First-principles data

According to PBE0-D3(BJ)//ωB97X-D3(BJ), ion-pair production in the gas phase (e + PtOF₂ → PtOF⁺ + F⁻ + e) (remark: not checked against measurements) has a 0 K thermochemical limit for the reaction of 10.31 eV.